CGeSi₆ (space group Cmm2); r²SCAN (remark: doubtful: the cell and its end members may not have kept one structure); formation energy referenced to the Cmme phases of GeSi₃ and CSi₃ -89.63 meV atom⁻¹